Computed values

α-Al2O3 (R-3c), Pb on Al's site, charge +1
functional: r²SCAN
remark: such values missed their lab check
initial-state O 1s core-level shift (CLS) in binding energy vs. pristine bulk, mean over 3 atoms 2.0 Å from the defect centre: 1.31 eV
initial-state O 1s core-level shift (CLS) in binding energy vs. pristine bulk, mean over 3 atoms 2.2 Å from the defect centre: 0.81 eV
initial-state O 1s core-level shift (CLS) in binding energy vs. pristine bulk, mean over 3 atoms 3.2 Å from the defect centre: 0.49 eV